Calculated properties

SbBiSeTe2 (R3m) | r2SCAN+rVV10 (remark: doubtful: it includes the strain energy of another functional's geometry) | formation enthalpy -0.26 eV/atom
trigonal TlGaSSe (P-3m1, trigonal) | PBE+D3(BJ) | formation enthalpy -0.34 eV/atom